Computed values

| formula | space group | case | theory | relative coherence contribution to the lattice thermal conductivity at 300 K (BTE, r2SCAN, one element's mass changed) [%] | 4-phonon to total scattering rate ratio τ_4ph⁻¹/τ_tot⁻¹ for heat-carrying modes with one element's mass rescaled (phonon BTE, r2SCAN, 300 K) [%] | mean free path Λ_50 at which the normalized cumulative κ_lat reaches 0.5 (r²SCAN BTE, one element's mass modified, T = 300 K) [nm] | r2SCAN phonon thermal conductivity in the a direction at 300 K from Boltzmann transport theory with one element's mass artificially altered [W/mK] | κ_L along b at 300 K (r2SCAN, phonon BTE, modified mass for one element) [W/mK] | c-axis lattice thermal conductivity at 300 K from the Boltzmann transport equation in r2SCAN with the atomic mass of one element altered [W/mK] |
|---|---|---|---|---|---|---|---|---|---|
| chalcopyrite copper gallium telluride | I-42d | temperature: 300, mass of: Ga, mass: 27.0 | Boltzmann equation in r²SCAN, with Ga's mass set to 27 | 1.22 | 15.5 | 145.2 | 11.06 | 11.06 | 10.40 |